Calculated properties

ωB97M-V/SMD//B3LYP-D4 run on Si-H bond of SiF3-H oxidized by aqueous H2O2 in the presence of F⁻, 1 mol dm⁻³ preassociated etchant, 3 further water molecules treated explicitly, oxidation in more than one elementary step (remark: this method missed its lab check) finished: Δ‡G at 25 °C (greatest increase from the reactants or any preceding local minimum, counting those off the path) = 75.4 kJ mol⁻¹, log10 of the Eyring rate constant per bond (s⁻¹) at 25 °C and 1 M preassociated etchant = -0.4
LC-ωPBE-D3(BJ)/SMD//B3LYP-D4 run on the aqueous oxidation of the Ge-Ge bond of GeH(GeH3)(OH)-GeH3 (a cluster model of germanium) by H2O2 with F⁻, 3 further explicit waters, etchant at 1 mol/L, its parts already together, one-step oxidation (remark: this method missed its lab check; ωB97M-V's barriers for Ge and SiGe are far above those from measured etch rates) finished: activation free energy at 25 °C (largest rise from the reactants or any earlier minimum) = 175.7 kJ mol⁻¹, log10 of the Eyring rate constant per bond (s⁻¹) at 25 °C and 1 M preassociated etchant = -18.0
ωB97M-V/SMD//B3LYP-D4 run on OH⁻-induced Si–Si cleavage of Si(SiH3)F2-SiH3 in water (cluster model for Si), 1 M etchant, 6 more waters treated explicitly, associative channel (remark: this method missed its lab check; the vibrations don't confirm a saddle) finished: activation free energy at 25 °C (largest rise from the reactants or any earlier minimum) = 41.1 kJ mol⁻¹, common logarithm of the transition-state theory (TST) rate per bond per second in 1 molar etchant at 25 °C = 5.6
PBE0-D3(BJ)/SMD//B3LYP-D4 run on WO2(OH)-OWO2OH + H2C2O4 W-O bond-cleavage step in water, on a cluster model of WO3, 3 added explicit waters, c(etchant) = 1 mol/L, via initial addition of the new group to the metal (remark: this method missed its lab check; the metal has fewer neighbors than in many solids, so may react far more easily than its film; the metal may hold too few waters; ωB97M-V's barriers on metals are below measured ones; forms with a further bridge, which can be much lower, were left out) finished: activation free energy at 25 °C (largest rise from the reactants or any earlier minimum) = 40.7 kJ mol⁻¹, common logarithm of the transition-state theory (TST) rate per bond per second in 1 molar etchant at 25 °C = 5.7
ωB97M-V/C-PCM//B3LYP-D4 run on aqueous cleavage of the Hf-O bond of Hf(OH)3-OY(OH)2(H2O) (a cluster model of doped or mixed HfO2) by F⁻, 3 added explicit waters, c(etchant) = 1 mol/L, via initial addition of the new group to the metal (remark: this method missed its lab check; the metal has fewer neighbors than in many solids, so may react far more easily than its film; the metal may hold too few waters; ωB97M-V's barriers on metals are below measured ones; forms with a further bridge, which can be much lower, were left out) finished: activation free energy at 25 °C (largest rise from the reactants or any earlier minimum) = 50.1 kJ mol⁻¹, common logarithm of the transition-state theory (TST) rate per bond per second in 1 molar etchant at 25 °C = 4.0
ωB97M-V/SMD//B3LYP-D4 run on the aqueous oxidation of the Ge-H bond of GeH3-H by H2SO5, 3 further explicit waters, etchant at 1 mol/L, its parts already together, one-step oxidation (remark: this method missed its lab check; B3LYP-D4 and ωB97M-V disagree, so the saddle may be misplaced; probably too high, as this functional overestimates saddles with a long O-O bond; ωB97M-V's barriers for Ge and SiGe are far above those from measured etch rates) finished: activation free energy at 25 °C (largest rise from the reactants or any earlier minimum) = 132.0 kJ mol⁻¹, log10 of the Eyring rate constant per bond (s⁻¹) at 25 °C and 1 M preassociated etchant = -10.3
ωB97M-V/SMD//B3LYP-D4 run on the aqueous cleavage of the Si-O bond of SiF3-OSi(OH)3 (a cluster model of SiO2) by water, no further explicit waters, etchant at 1 mol/L, associative path (remark: this method missed its lab check) finished: activation free energy at 25 °C (largest rise from the reactants or any earlier minimum) = 115.4 kJ mol⁻¹, base-10 logarithm of the per-bond Eyring rate (s⁻¹) in neat water at 25 °C = -7.4
r²SCAN-D4/SMD//B3LYP-D4 run on Si-H bond breaking of SiH(GeH3)2-H, modeling SiGe, by HF together with H3O⁺ in aqueous medium, 3 more waters included explicitly, 1 mol dm⁻³ etchant with its components already associated, proceeds directly with no adduct (remark: this method missed its lab check) finished: activation free energy at 25 °C (largest rise from the reactants or any earlier minimum) = 89.7 kJ mol⁻¹, log10 of the Eyring rate constant per bond (s⁻¹) at 25 °C and 1 M preassociated etchant = -2.9